Simulation summary

DFT (r2SCAN) gives Ir3ZnAl2 in No. 123 (remark: metallic, and in good metals electrons carry most of the heat) a K/μ of 1.87, a longitudinal wave speed c_L of 5.41 km s⁻¹, a transverse wave speed c_T of 3.02 km s⁻¹, an average sound velocity of 3.37 km s⁻¹, a Debye temperature T_D of 422 K and a minimum phonon thermal conductivity of 1.1 W m⁻¹ K⁻¹.

r2SCAN+rVV10 gives Y4AlSe2 in No. 63 an avg. Bader vol. (Y) of 19.6 Å³, an avg. Bader vol. (Al) of 42.3 Å³ and an avg. Bader vol. (Se) of 31.2 Å³.

r2SCAN+U predicts that NiP2TeO8 in No. 2 has a net magnetic moment μ of 0.00 μB per atom.

DFT (r2SCAN) gives InSbO4 in P21/c an electron band mass of 0.23 m0.

DFT (r2SCAN) gives SrCa2Ga in No. 63 a 4s orbital population per Ga atom (occupied states) of 1.7, an occupied Ga 4s band centre relative to E_F of -5.78 eV, a 4p orbital population per Ga atom (occupied states) of 3.8 and an occupied Ga 4p band centre relative to E_F of -1.08 eV.

DFT (r2SCAN) predicts that Mg5PdPt6 in No. 71 has a ħω_p of 5.05 eV, an RMS Fermi velocity of 6.91 ×10⁵ m/s, a ρ_0λ product of 14.3 ×10⁻¹⁶ Ω m², a ħω_p,min of 4.55 eV, a highest plasma frequency ω_p in any direction of 5.52 eV and a best-axis ρλ of 12.9 ×10⁻¹⁶ Ω m².

r2SCAN+rVV10 predicts that Na2Ag2HgCl6 in No. 12 has an avg. Bader vol. (Na) of 8.9 Å³, an avg. Bader vol. (Ag) of 19.2 Å³, an avg. Bader vol. (Hg) of 19.8 Å³ and an avg. Bader vol. (Cl) of 29.0 Å³.

r2SCAN+rVV10 predicts that La6BiSb5 in C2/m has a nearest-neighbour bond length d(La–Sb) of 3.25 Å and a nearest-neighbour bond length d(La–Bi) of 3.30 Å.

r2SCAN+rVV10 gives C24H16Cl4I2N4O4Ru2 in No. 2 an electron mass 14° off the a-axis of 3.9 m0, an electron effective mass at 25° from the normal to the ac plane of 4.6 m0 and a m_e* (12° from [1−1−1]) of 28 m0.

r2SCAN+rVV10 gives NbSeI3 in C2/c a bulk modulus K of 18 GPa.

DFT (r2SCAN) gives Ti3N2 in R-3c a Ti 3d PDOS at E_F (states/eV/Ti atom) of 0.57 and a N 2p PDOS at E_F (states/eV/N atom) of 0.060.

DFT (r2SCAN) gives Fe4RhPt in No. 65 a magnitude of m_s(Fe) with SOC of 3.11 Bohr magnetons, a magnitude of m_s(Rh) with SOC of 1.04 Bohr magnetons, a magnitude of m_s(Pt) with SOC of 0.56 Bohr magnetons and a net spin moment with SOC of 13.61 μB per formula unit.

r2SCAN+rVV10 shifted to the HSE06 gap predicts that C9H14Cl2OTi in No. 4 has a RI at 589 nm (along c) of 1.78, a refractive index along the b axis at 589 nm of 1.82 and a refractive index at 589 nm normal to the bc plane of 1.82.

DFT (r2SCAN) predicts that Mg4Au3Ga in No. 123 has an average Bader charge of Mg of 1.61 e, an average Bader charge of Au of -1.71 e and an average Bader charge of Ga of -1.29 e.

DFT (r2SCAN) gives Sc2Ti2O5S2 in No. 139 a nearest-neighbour bond length d(Ti–O) of 1.80 Å, a nearest-neighbour bond length d(Sc–O) of 2.33 Å and a nearest-neighbour bond length d(Sc–S) of 2.74 Å.

DFT (r2SCAN) gives NaPtO(SO4) in No. 15 a hull distance of 73 meV/atom, an atomisation energy per atom of 4.30 eV atom⁻¹, a volumetric mass density of 5.15 g/cm³ and a cohesive energy per atom with spin-orbit coupling (SOC) of 4.23 eV atom⁻¹.

DFT (r2SCAN) predicts that La2Pd12P7 in No. 147 has an absorption cross section per unit volume of a small sphere in water from 400 to 700 nm of 20 μm²/μm³ and an absorption cross section per unit volume of a small sphere in water from 700 to 1350 nm of 5.8 μm²/μm³.

r2SCAN shifted to the HSE06 gap predicts that TiSi2O6 in No. 61 has a n_∞ of 1.81, an ε_∞ of 3.26, a n at 589 nm of 1.84, a birefringence Δn at long wavelengths of 0.076, an optical anisotropy Δn (589 nm) of 0.086 and a constringence of 33.

DFT (r2SCAN) gives YRh2Au in No. 123 an Y 4d PDOS at E_F (states/eV/Y atom) of 0.38, a Rh 4d PDOS at E_F (states/eV/Rh atom) of 0.99 and an Au 5d PDOS at E_F (states/eV/Au atom) of 0.15.

DFT (r2SCAN) gives Sc5Rh4Si6 in Immm a formation energy from the elements of -1.07 eV atom⁻¹.

r2SCAN+rVV10 predicts that KTl2OsCl8 in P2/m has an effective mass of electrons in the [101] direction of 2.2 m0, a m_e* (15° from [10−1]) of 17 m0 and an electron effective mass m_e* along the b direction of 30 m0.

DFT (r2SCAN) predicts that ZrCuGa in No. 194 has a wavelength of the reflectance dip of 460 nm and a reflectivity at the bottom of the spectral dip of 39 %.

DFT (r2SCAN) gives the 121Sb Mössbauer resonance in Pd6BeSb2 in No. 189 an isomeric shift of Sb referred to InSb of 1.23 mm/s, an eQV_zz(Sb) of -4.84 mm/s, a V_zz at the Sb nucleus of 11.0 ×10²¹ V/m² and an EFG asymmetry parameter η at the Sb site of 0.00.

DFT (r2SCAN) gives HfTiNi2 in No. 166 an avg. Bader vol. (Hf) of 14.4 Å³, an avg. Bader vol. (Ti) of 10.5 Å³ and an avg. Bader vol. (Ni) of 17.5 Å³.

DFT (r2SCAN) predicts that LaCo2Al5 in No. 71 has an ε_1 at 633 nm of 2.4 and an imaginary part of the relative permittivity at 633 nm of 16.

DFT (r2SCAN) predicts that Sr4CaMn2O6S2 in No. 115 has a nearest-neighbour bond length d(Mn–O) of 1.95 Å, a nearest-neighbour bond length d(Sr–O) of 2.45 Å and a nearest-neighbour bond length d(Ca–S) of 2.70 Å.

DFT (r2SCAN) predicts that Na3Gd2(BO3)3 in No. 38 has a hull distance of 3 meV/atom, an atomisation energy per atom of 6.11 eV atom⁻¹ and a volumetric mass density of 4.81 g/cm³.

DFT (r2SCAN) predicts that Y2Au4ZnSi3 in No. 115 has a wavelength of the reflectance dip of 660 nm and a reflectivity at the bottom of the spectral dip of 42 %.

r2SCAN+U predicts that β-manganese dioxide has an average Bader charge of Mn of 2.07 e and an average Bader charge of O of -1.03 e.

r2SCAN+U gives MgCoTeO6 in No. 149 a splitting between the top valence band and the next same-spin band of 0.09 eV.

DFT (r2SCAN) gives Mg2Ir2Ge in No. 15 a 5d orbital population per Ir atom (occupied states) of 8.4, an occupied Ir 5d band centre relative to E_F of -2.81 eV, a 4s orbital population per Ge atom (occupied states) of 1.5, an occupied Ge 4s band centre relative to E_F of -9.38 eV, a 4p orbital population per Ge atom (occupied states) of 3.1 and an occupied Ge 4p band centre relative to E_F of -4.26 eV.

DFT (r2SCAN) gives K4HfO4 in P-1 a 3p orbital population per K atom (occupied states) of 6.0, an occupied K 3p band center relative to the valence band maximum of -12.21 eV, a 5d orbital population per Hf atom (occupied states) of 2.0, an occupied Hf 5d band center relative to the valence band maximum of -1.46 eV, a 2p orbital population per O atom (occupied states) of 5.1 and an occupied O 2p band center relative to the valence band maximum of -0.85 eV.